DFT results

| Compound | Space group | System | Functional | Remark | Result |
|---|---|---|---|---|---|
| Au4Sn3 | I-43d, cubic | - | DFT-r2SCAN | - | lattice constant a 8.435 Å |
| SrMnNiGe2 | I-4m2, tetragonal | - | PET-OMat-S (machine-learned potential) | - | lowest optical phonon at the zone centre (negative if imaginary) 120.8 cm⁻¹ |
| Na2Li2SrP2 | R-3m, rhombohedral | (11-20)-oriented surface, 11.1 Å film | rev-vdW-DF2 | - | electron affinity 2.91 eV |
| AuInSb | P3m1, trigonal | (11-20)-oriented surface, 12.2 Å film | DFT-HSE06 | doubtful: it includes the strain energy of another functional's geometry | surface energy 0.49 J/m2 |
| Mg2Zr2Zn | - | (001)-oriented film, about 10 Å thick (on the ordered crystal's own axes) | DFT-HSE06 | - | calculated band gap 0.00 eV |
| Mo4Co3 | Cmmm, orthorhombic | - | HSE12s | - | density of states within about 0.4 eV of the Fermi level 0.580 states/eV per atom |
| InGa3AsSb3 | R3m, rhombohedral | - | DFT-PBEsol | without LO-TO splitting | top optical phonon 243 cm-1 |
| NpAsTe | P4/nmm, tetragonal | (1 0 0)-oriented surface, 4.1 Å film | DFT-PBEsol | - | net moment 1.23 μB/atom |
| MgNi2Ga | P4/mmm, tetragonal | - | MACE-MPA-0 (machine-learned potential) | without LO-TO splitting | top optical phonon 279 cm-1 |
| Ti2ZnO | Cmcm | - | vdW-DF3-opt2 | - | density of states within about 0.2 eV of the Fermi level 0.738 states/eV per atom |
| CsLiMgS2 | C2/m, monoclinic | - | DFT (LDA) | - | calculated widest gap near the Fermi level 2.926 eV; calculated gap between filled and empty levels 2.926 eV |
| Nb2Rh | I4/mcm | (100) surface, 6.2 Å film | SCAN+rVV10 | - | work function 3.85 eV |